Computed values

At the HSE06 level, ordered ZnSe0.5S0.5 (P-4m2) shows a calculated band gap of 2.7 eV.